First-principles data

SiO2(101) (α-cristobalite, 4.9 single silanols/nm²), band of the Si-O stretch of OH bonded to Si (mixed with the bend of OH bonded to Si; motion of the slab's own bonds; 5 modes per cell) at the reacting site before the step O-SiMe3* + AlMe3 → O-AlMe2* + SiMe4 (earlier: SiMe3(NMe2) binds at O-H and loses NMe2 as HNMe2), 1.6 nm² supercell
functional: r2SCAN+rVV10
remark: not checked against measurements
IR band intensity per simulation cell (electric field along the surface normal): 430 km/mol